Calculated properties

crystal & space group & system & method & remark & result & measured \\
\hline
EuPdCd & Pnma & - & r²SCAN & - & theoretical E$_{gap}$ 0.00 eV & - \\
1.3 um InP (dopant conc. 1.5E+16 cm-3) & - & - & golden-rule ionisation rates on PBE orbitals with energies matched to HSE06 & - & E$_{th}$ for electron-initiated impact ionization 3.56 eV & - \\
La$_{2}$NS & R$\bar{3}$m, no. 166 & - & r²SCAN & - & theoretical E$_{gap}$ 0.00 eV & - \\
Lu3SbSe6 & Fdd2 & - & r²SCAN+rVV10 & - & theoretical minimum direct band gap 1.96 eV & - \\
ilmenite-type O$_{3}$SbTl & R$\bar{3}$, no. 148 & - & HSE06 & - & theoretical E$_{gap}$ 3.26 eV & - \\
lutetium(III) telluride (Lu$_{2}$Te$_{3}$) & Cmc2$_{1}$, no. 36 & - & r²SCAN+rVV10 & - & average volume per atom 32.7 Å³ per atom & - \\
Pt$_{7}$Si$_{3}$(321) surface & Im$\bar{3}$m, no. 229 & - & r²SCAN & perhaps lowered by a distortion & surface energy 0.73 J/m^2 & - \\
CaSbO2I & P21/m & - & DD-r²SCANH with spin-orbit coupling & - & theoretical E$_{gap}$ 4.21 eV & - \\
ilmenite zinc metastannate & - & - & r²SCAN+rVV10 & - & E$_{form}$ -1.79 eV per atom & - \\
Gd2LuO4I & Imm2 & - & BEEF-vdW & - & maximum local moment m$_{max}$ 6.78 μ_B; net magnetization 0.00 T; energetic preference for ferromagnetism over the lowest-lying alternative ordering -4 meV per magnetic atom & - \\
Ba$_{4}$Pt$_{3}$Rh & P$\bar{3}$m1, no. 164 & - & r²SCAN & - & total magnetic moment per atom 0.00 μB per atom & - \\
InP with 1×10¹³ cm⁻³ Hg at +0.45% strain & - & - & VASP (r²SCAN) & - & E$_{B}$ 63.9 meV; root-mean-square radius 1.78 nm; carrier freezeout temperature (T$_{fo}$) 69.2 K & - \\
RhZnGa & Fdd2 & - & PBE & - & calculated density 9.22 g/cm³; decomposition energy (negative if stable) 6 meV per atom; atomisation energy per atom 3.63 eV per atom; density of states at the Fermi level 0.21 per eV per atom & - \\
Al$_{2}$Ba$_{3}$Si$_{2}$(001) surface & Immm, no. 71 & - & RPBE & - & RPBE activation energy for NH$_{3}$ dissociation from the gas phase 0.42 eV; RPBE energy barrier for NH$_{3}$ dissociation from the molecularly adsorbed state 0.80 eV; RPBE transition-state energy for NH$_{3}$ dissociation 0.42 eV; non-dissociative NH$_{3}$ adsorption energy with the RPBE functional -0.37 eV; RPBE energy of NH$_{3}$ fragments coadsorbed on neighboring sites -0.67 eV & - \\
WS$_{2}$:Nb ([Nb] = 10^18 cm⁻³, growth temperature 900 °C, anion share 1) & - & - & VASP (PBEsol with hybrid band edges) & - & log10 of the free hole concentration p in cm⁻³ 16.98; acceptor energy level 0.186 eV; log₁₀ solid solubility (cm⁻³) 20.38; chemical-potential supersaturation -1.08 eV & - \\
KLaSnH & Cmcm & - & r²SCAN & - & calculated density 4.16 g/cm³; decomposition energy (negative if stable) 103 meV per atom; atomisation energy per atom 3.11 eV per atom; density of states at the Fermi level 0.38 per eV per atom & - \\
P$_{2}$S$_{6}$Zr & P4$_{2}$/m, no. 84 & - & vdW-DF3-opt2 & - & calculated density 2.72 g/cm³; decomposition energy (negative if stable) -1 meV per atom & - \\
CuKrI & P4/nmm & (103) surface & r²SCAN+D4 & - & surface energy 0.09 J/m^2 & - \\
OsPtSi & Pnma & - & r²SCAN & - & theoretical E$_{gap}$ 0.00 eV & - \\
IrOsP$_{2}$Sm & P4/nmm, no. 129 & - & r²SCAN & - & average volume per atom 16.4 Å³ per atom & - \\
Ca$_{2}$O$_{6}$TiZr & R3, no. 146 & - & r²SCAN & - & E$_{form}$ -3.49 eV per atom & - \\
Nb3Au2 & I4/mmm & (112) surface & r²SCAN+rVV10 & - & surface energy 2.25 J/m^2 & - \\
SnS, doped with 10^20.4 cm⁻³ Tl, grown at 700 °C with anion share 1 & - & - & VASP (PBEsol with hybrid band edges) & in holes, at the solubility limit & base-10 logarithm of the doping limit per cm³ 20.68 & - \\
dihafnium sulfide (Hf$_{2}$S) & P$\bar{3}$m1, no. 164 & - & r²SCAN & - & total magnetic moment per atom 0.00 μB per atom & - \\
InSbO4 & P2/c & - & r²SCAN & - & theoretical E$_{gap}$ 1.89 eV & - \\
PdSrZn & P6$_{3}$/mmc, no. 194 & - & r²SCAN & - & E$_{form}$ -0.58 eV per atom & - \\
alpha-sodium aluminate & R$\bar{3}$m, no. 166 & - & r²SCAN & - & stabilisation energy of the self-trapped hole relative to the delocalised hole 0.77 eV; single-particle level of the hole polaron measured from the VBM 2.19 eV & - \\
layer of MgZnSe$_{2}$ on +0%-strained GaAs, starting with the cation plane & - & - & VASP (LAK) & positive if it keeps its carrier in the second material & VB offset 1.66 eV; ΔE$_{c}$ -0.241 eV & - \\
tantalum disulfide (TaS$_{2}$) & P6$_{3}$mc, no. 186 & - & r²SCAN+D4 & - & calculated density 6.78 g/cm³; density of states at the Fermi level 0.49 per eV per atom & TaS2 (trigonal): density = 7.16 g/cm³ (powder, x-ray diffraction) \\
rock-salt scandium bismuthide & Fm$\bar{3}$m, no. 225 & - & r²SCAN+rVV10 & - & total magnetic moment per atom 0.00 μB per atom & - \\
PbRh$_{2}$Zr$_{2}$(110) surface & P4/mbm, no. 127 & - & PET-MAD & - & MLIP molecular adsorption energy of N$_{2}$ (MLIP-relaxed structures) -1.50 eV & - \\
AlN:Mg ([Mg] = 10^16.2 cm⁻³, growth temperature 1200 °C, anion share 1) & - & - & VASP (PBEsol with hybrid band edges) & - & acceptor energy level 1.22 eV & - \\